Calculated properties

Within LDA, monoclinic Cs₂ZrCl₄Br₂(100) (C2/m, no. 12) (12.8 Å thick) is found to have an E_vac − E_CBM of 3.08 eV.
Within HSE06, a Na-on-Mg substitution in orthorhombic MgAl₂O₄ (Cmcm, no. 63) (on 1 of 6 sublattice sites) is found to have a calculated largest energy gap near the Fermi level of 5.652 eV, a calculated occupied-unoccupied gap of 0.470 eV, a M_tot per cell of 1 μ_B and a maximum local spin moment of 0.320 μ_B.
Within HSE06, the (0001) surface of Nb4W3 (R-3m) (6.5 Å film) is found to have a calculated band-gap energy of 0.00 eV.
Within HSE06, Ti2RuNi2Al5 (P4/mmm) is found to have a calculated band-gap energy of 0.00 eV.
Within HSE06, a Pt-on-Cu substitution in rhombohedral Nb₃Mo₃CuAl (R3, no. 146) (on 1 of 4 sublattice sites) is found to have a substitutional energy of -2.22 eV.
tetragonal Y₂NBi (P4/nmm, no. 129) was studied in r2SCAN, where its calculated band-gap energy equals 0.00 eV.
Within mBEEF, P substituting for S in NaHS (R3m) (1 in 12) (remark: doubtful: it includes the strain energy of another functional's geometry) is found to have a substitutional energy of 2.90 eV.
Within HSE06, orthorhombic BaAu₂GeTe₄(010) (I222, no. 23) (15.9 Å thick) is found to have a calculated minimum direct energy gap of 1.141 eV.
Within PBEsol, orthorhombic LaRhSi₂ (Cmcm, no. 63) is found to have a mean atomic volume of 18.8 Å³ per atom.
orthorhombic CuGe₂As₃(100) (Imm2, no. 44) (7.9 Å thick) was studied in r2SCAN, where its electronic DOS in a window of about ±0.2 eV centered on the Fermi energy equals 0.179 states/eV per atom.
A Hf-on-Pt substitution in damiaoite (PtIn₂) (on 1 of 8 sublattice sites) was studied in PET-OMat-S (machine-learned potential), where its substitutional energy equals 3.14 eV.
trigonal Na₂CdSTe(112̄0) (P3m1, no. 156) (11.4 Å thick) was studied in WC, where its E_vac − E_CBM equals 3.11 eV.